{"formula": "GaBa3N3HF", "sg": "No. 62", "xc": "r2SCAN", "ΔEf [eV per atom]": -1.21}